diamond cubic Si (Fd-3m), S on Si's site next to Te on Si's site, charge +1, spin 1/2, about Cs symmetry, nucleus: Si with 4 Si at 2.35 to 2.37 Å, 5.87 Å from the atom with the most spin, mean of 2 alike; HSE06 (remark: probably depends on the cell's size; sensitive to the k-mesh; the isotropic part lacks core polarization); isotropic hyperfine constant a(²⁹Si): -16.8 MHz; b(²⁹Si) (A∥ = a + 2b): -0.52 MHz
HfSiO₄ (I4₁/amd), titanium atom occupying a hafnium lattice site adjacent to a phosphorus atom occupying a silicon lattice site (Ti_{Hf}–P_{Si}), charge 0, spin 1/2, about C2v symmetry, nucleus: Si with 4 O at 1.63 Å, 3.5 Å from the atom with the most spin, mean of 2 alike; PBEsol on HSE06 geometries (remark: the isotropic part lacks core polarization); isotropic hyperfine constant a(²⁹Si): -7.84 MHz; b(²⁹Si) (A∥ = a + 2b): -0.62 MHz
4H-SiC (P63mc), P on Si's site next to vanadium (V, which isn't a vacancy) on Si's site, 4H polytype, charge 0, spin 1, on the quasi-cubic site of Si and the quasi-cubic site of Si, about C1 symmetry, nucleus: Si with 4 C at 1.84 to 1.90 Å, 3.09 Å from the atom with the most spin, mean of 2 alike; r2SCAN on HSE06 geometries (remark: the isotropic part lacks core polarization); isotropic hyperfine constant a(²⁹Si): -20.2 MHz; b(²⁹Si) (A∥ = a + 2b): -0.96 MHz